DFT results

4H-SiC (P6₃mc), ruthenium incorporated on the carbon sublattice (RuC), 4H, C k site, neutral defect, directionally averaged; HSE06 (partly with r2SCAN force constants) + T-matrix and Boltzmann transport (remark: the same calculation in r2SCAN missed its lab check; from a small supercell, whose images affect the defect strongly; rough, as it relaxed to another structure than r2SCAN's; that move may be an artifact of one k-point); lattice thermal conductivity at 300 K (1e17 defects/cm³): 466 W/(m K); lattice thermal conductivity at 300 K (1e18 defects/cm³): 427 W/(m K); lattice thermal conductivity at 300 K (1e19 defects/cm³): 306 W/(m K); lattice thermal conductivity at 300 K (1e20 defects/cm³): 141 W/(m K)
wurtzite ZnO (P63mc), N on O's site, charge -1, no free-carrier scattering, 1e20 defects/cm³; HSE06 (partly with r2SCAN force constants) + T-matrix and Boltzmann transport (remark: the same calculation in r2SCAN missed its lab check on dopants that give free carriers; the defect's scattering is probably a little low); lattice thermal conductivity at 300 K (perpendicular to c): 50.7 W/(m K); lattice thermal conductivity at 300 K (along c): 51.9 W/(m K)
MgO (Fm-3m), Na on Mg's site, charge -1, no free-carrier scattering, 1e20 defects/cm³; PBEsol (partly with r2SCAN force constants) + T-matrix and Boltzmann transport (remark: the same calculation in r2SCAN missed its lab check on dopants that give free carriers; the defect's scattering is probably a little low); lattice thermal conductivity at 300 K (with only the defect's force-constant change): 50.1 W/(m K)
alpha-Ga₂O₃, boron incorporated on the gallium sublattice (BGa), 1 x 10^20 uncharged defects per cm³, boron relaxed away from the ideal site, mean over crystal directions; PBEsol (partly with r2SCAN force constants) + T-matrix and Boltzmann transport (remark: the same calculation in r2SCAN missed its lab check; the change in the bonds probably reaches beyond the atoms calculated); lattice thermal conductivity at 300 K (with only the defect's mass change): 14.8 W/(m K); lattice thermal conductivity at 300 K (with only the defect's force-constant change): 12.8 W/(m K)
wurtzite BeO (P6₃mc), gallium incorporated on the beryllium sublattice (GaBe), defects of charge +1 at 1 × 10²⁰ cm⁻³, no scattering by free electrons or holes; r2SCAN + T-matrix and Boltzmann transport (remark: this method missed its lab check on dopants that give free carriers; the defect's scattering is probably a little low); lattice thermal conductivity at 300 K (perpendicular to c): 170 W/(m K); lattice thermal conductivity at 300 K (along c): 176 W/(m K)
zinc-blende GeSi (F-43m), La on Ge's site, ordered model, charge -1, La relaxed off the site, like an interstitial beside a vacancy, no free-carrier scattering; PBEsol (partly with r2SCAN force constants) + T-matrix and Boltzmann transport (remark: the same calculation in r2SCAN missed its lab check on dopants that give free carriers; from a small supercell, whose images affect the defect strongly; the real, disordered material conducts heat much less well; rough, as an atom is too loosely held to be harmonic); lattice thermal conductivity at 300 K (1e17 defects/cm³): 106 W/(m K); lattice thermal conductivity at 300 K (1e18 defects/cm³): 91.9 W/(m K); lattice thermal conductivity at 300 K (1e19 defects/cm³): 54.7 W/(m K); lattice thermal conductivity at 300 K (1e20 defects/cm³): 19.2 W/(m K)
BN (F-43m), tungsten incorporated on the boron sublattice (WB), uncharged, spin moment 1 μB per defect, 1e20 defects per cm³; PBEsol (partly with r2SCAN force constants) + T-matrix and Boltzmann transport (remark: the same calculation in r2SCAN missed its lab check; leaves out scattering by the defect's spin or reorientation; from a small supercell, whose images affect the defect strongly; the force constants are rough; sensitive to a small gap between the defect's levels); lattice thermal conductivity at 300 K (free paths limited by boundaries to 20 nm): 54.9 W/(m K); lattice thermal conductivity at 300 K (free paths limited by boundaries to 100 nm): 128 W/(m K); lattice thermal conductivity at 300 K (free paths limited by boundaries to 1000 nm): 208 W/(m K)
zinc-blende InP (F-43m), O on P's site, neutral, 1 unpaired electron, 1e20 defects/cm³; r2SCAN + T-matrix and Boltzmann transport (remark: this method missed its lab check; leaves out scattering by the defect's spin or reorientation); lattice thermal conductivity at 300 K (free paths limited by boundaries to 20 nm): 4.46 W/(m K); lattice thermal conductivity at 300 K (free paths limited by boundaries to 100 nm): 11.2 W/(m K); lattice thermal conductivity at 300 K (free paths limited by boundaries to 1000 nm): 25.4 W/(m K)
cubic diamond (C), cadmium on a lattice site (CdC), q = +1, 2S = 3, no scattering by free electrons or holes; r2SCAN + T-matrix and Boltzmann transport (remark: this method missed its lab check on dopants that give free carriers; leaves out scattering by the defect's spin or reorientation; rough, as it's largely extrapolated to long waves); lattice thermal conductivity at 300 K (1e21 defects/cm³): 113 W/(m K)
GaAs, beryllium incorporated on the gallium sublattice (BeGa), defects of charge -1 at 1 × 10²⁰ cm⁻³, no scattering by free electrons or holes; PBEsol (partly with r2SCAN force constants) + T-matrix and Boltzmann transport (remark: the same calculation in r2SCAN missed its lab check on dopants that give free carriers; the defect's scattering is probably a little low); lattice thermal conductivity at 300 K (with only the defect's force-constant change): 33.1 W/(m K)
β-Si₃N₄ (P6₃/m), phosphorus incorporated on the silicon sublattice (PSi), defects of charge +1 at 1 × 10²⁰ cm⁻³, no scattering by free electrons or holes; r2SCAN + T-matrix and Boltzmann transport (remark: this method missed its lab check on dopants that give free carriers; the defect's scattering is probably a little low; this method makes the pure crystal's conductivity far too high); lattice thermal conductivity at 300 K (perpendicular to c): 132 W/(m K); lattice thermal conductivity at 300 K (along c): 301 W/(m K)
cubic BAs, germanium incorporated on the boron sublattice (GeB), charge state +1, free-carrier scattering neglected; r2SCAN + T-matrix and Boltzmann transport (remark: this method missed its lab check on dopants that give free carriers); lattice thermal conductivity at 300 K (1e17 defects/cm³): 1430 W/(m K); lattice thermal conductivity at 300 K (1e18 defects/cm³): 1240 W/(m K); lattice thermal conductivity at 300 K (1e19 defects/cm³): 640 W/(m K); lattice thermal conductivity at 300 K (1e20 defects/cm³): 194 W/(m K); lattice thermal conductivity at 300 K (1e21 defects/cm³): 65.7 W/(m K)